Formula & Space group & Functional & Enthalpy of formation [eV per atom] \\
\hline
monoclinic Hf₁₀Ta₂Be₄HgSi₈Te₄ & #10 & r2SCAN+rVV10 & -0.73 \\
tetragonal KCa₃Dy₂Ru₆Si₆ & #99 & r²SCAN & -0.74 \\